Simulation summary

gaseous GeCl3I⁻, doublet, anion of: trichloroiodogermane
functional: ωB97X-D3(BJ)
net Hirshfeld charge on the Ge atom: 0.20 e
minimum Hirshfeld charge on a single Cl atom: -0.31 e
most positive stockholder (Hirshfeld) charge of any Cl atom: -0.27 e
net Hirshfeld charge on the I atom: -0.36 e
Ge Hirshfeld spin population: 0.31
lowest Hirshfeld spin population on a single Cl atom: 0.07

gaseous GeF3Br⁻, doublet, anion of: bromotrifluorogermane
functional: ωB97X-D3(BJ)
net Hirshfeld charge on the Ge atom: 0.33 e
minimum Hirshfeld charge on a single F atom: -0.33 e
most positive stockholder (Hirshfeld) charge of any F atom: -0.30 e
net Hirshfeld charge on the Br atom: -0.40 e
Ge Hirshfeld spin population: 0.48
lowest Hirshfeld spin population on a single F atom: 0.04